Calculated properties

With r²SCAN, we obtain for near-interface O vacancy in SiO₂/Si(001) (1.3 Å into the amorphous SiO2 from interface 1, total charge 0, reaction: Si-Si + HF → Si-F + H-Si) (remark: one path at one site in one model; not checked against measurements) an initial-state energy, E_IS, with the lone neutral site and HF in the gas phase as the energy zero of -0.05 eV, an energy at the top of the minimum-energy path relative to the unreacted neutral site and isolated HF of 1.41 eV and an E_FS relative to neutral site + HF(g) of -1.54 eV.
With RPBE, we obtain for V_O near the interfaces of a HfO₂/SiO₂ bilayer on Si(110) (0.5 Å into the amorphous SiO2 from interface 1, the upper (110) face of Si against SiO2, total charge 0, reaction: Si-Si + HF → Si-F + H-Si) (remark: one path at one site in one model; not checked against measurements) an initial-state energy, E_IS, with the lone neutral site and HF in the gas phase as the energy zero of 1.69 eV, an energy at the top of the minimum-energy path relative to the unreacted neutral site and isolated HF of 1.88 eV and an E_FS relative to neutral site + HF(g) of -0.43 eV.